Simulation summary

transition-state theory on r2SCAN+rVV10 (no better than guessing on published processes) run on bare TiN(100) versus amorphous SiO2 with 4.1 OH per nm², initial uptake of tetrakis(dimethylamido)molybdenum after the inhibitor aniline (100 Pa; a full layer wherever it stays), precursor at 10 Pa (remark: this method missed its lab check on sticking probabilities; first steps on ideal surfaces, not a film's selectivity; one patch of a glass that a learned potential made; the limits are for a further step that takes 1 s or no time; the slab has a lower form; this approach missed its lab check on selectivity; uptake on SiO2 may be too high; uptake on TiN(100) is rough) finished: lower limit of log10 of the uptake rate on TiN(100) over that on SiO2 (150 °C) = -54.1, lower limit of log10 of the uptake rate on TiN(100) over that on SiO2 (250 °C) = -45.9, lower limit of log10 of the uptake rate on TiN(100) over that on SiO2 (350 °C) = -40.2, upper limit of log10 of the uptake rate on TiN(100) over that on SiO2 (150 °C) = -52.7, upper limit of log10 of the uptake rate on TiN(100) over that on SiO2 (250 °C) = -44.6, upper limit of log10 of the uptake rate on TiN(100) over that on SiO2 (350 °C) = -39.2